Calculated properties

Al(CH₃)Br* dissociation to Al(CH₃)* + Br* on the (110) face of the γ phase of TiAl, Al-terminated by harmonic transition-state theory on RPBE//rev-vdW-DF2 -> log10 of the forward rate constant in s⁻¹ (200 °C) 11.4, log10 of the forward rate constant in s⁻¹ (300 °C) 11.6, log10 of the forward rate constant in s⁻¹ (400 °C) 11.7, log10 of the backward rate constant in s⁻¹ (300 °C, per site at unit coverages) 11.5
clean w-ZnO(101̄0), reaction Zn* + 2 Hdmae(g) → Zn vacancy holding 2 H + Zn(dmae)2(g) (dmae = 2-dimethylaminoethoxide) at a top Zn atom (originally bonded to 3 O), simulation cell with a 1.34 nm² cross-section parallel to the surface by r²SCAN+rVV10 (remark: this method missed its lab check on which materials etch) -> overall reaction energy per atom removed -0.24 eV
F/NH-terminated a-Si₃N₄ (4.3 F/nm², 4.3 NH/nm²), etch step F2(g) → F (on a further H) + F (on a further N), with the surface's N-H parted, which frees HF (the first reaction of F2 near the Si-N back bond of (*N)3SiF), at a site with one N that starts bonded to Si at 1.74, Si at 1.77 and Si at 1.79 Å, 1.16 nm² cell by HSE06-D3(BJ)//r²SCAN+rVV10 (remark: not checked against measurements; one patch of a glass that a learned potential made; one site of one small amorphous model; the surface is metastable, as it has a lower form) -> adsorption energy before reaction (negative if bound) 0.11 eV
wurtzite-structure GaN with 16.7% of its cation sites occupied by Sc, (0001) film, εxx = εyy = -2%, single SQS cell (Ga₄₀Sc₈N₄₈), single ferroelectric domain by DFT (PBEsol) (remark: not checked against measurements) -> elastic constant C11 324 GPa, elastic constant C12 154 GPa, elastic constant C13 119 GPa, elastic constant C33 339 GPa, elastic constant C44 72 GPa
O-site F dopant in amorphous InGaZnO (In/Ga/Zn = 2/1/2), charge -1, as a fluoride ion, with two electrons trapped near it, with F bonded to Ga at 1.91 Å, Ga at 2.21 Å, In at 2.32 Å by DFT (r2SCAN) (remark: a learned potential made the glass; in a larger cell the conduction band may take its electrons) -> highest harmonic wavenumber of the defect's atoms, with the host held 429 cm-1, Bader charge of that F -0.81 e
an N dangling bond (backed by two Si and one Ga) near the interface of Si3N4 on the polar faces of GaN, 1.1 Å into the amorphous Si3N4 from interface 1, the Ga face, (0001), of GaN against Si3N4, total charge 0, reaction: N• + H2 → N-H + H by r²SCAN+rVV10 (remark: one path at one site in one model; the released atom ends up bonded, not free; the products have a lower arrangement; not checked against measurements) -> reverse barrier 1.09 eV, reaction energy (final less initial state) -0.90 eV
amorphous 1:1:2 indium-gallium-zinc oxide, O atom (neighbours Ga at 1.83 Å (which has 4 O), Ga at 1.96 Å (5 O), Zn at 2.00 Å (4 O)), quenched, defect-free, sample ID 1, 1 eV broadening applied, energy calibrant: measured ZnO peak by r²SCAN with a full core hole (remark: not checked against measurements; a learned potential made the glass) -> peak cross-section of the O K-edge absorption (1st of 3 peaks) 1.18 Mb, peak cross-section of the O K-edge absorption (2nd of 3 peaks) 0.68 Mb, peak cross-section of the O K-edge absorption (3rd of 3 peaks) 0.52 Mb
*AlHI₂ → *AlI₂ + *H on the Al/Co-terminated CoAl(110) facet by harmonic transition-state theory on RPBE//rev-vdW-DF2 (remark: a bond is so stretched that an adsorbate may be little more than its pieces; only an estimate, as no saddle converged) -> log10 of the backward rate constant in s⁻¹ (300 °C, per site at unit coverages) 5.9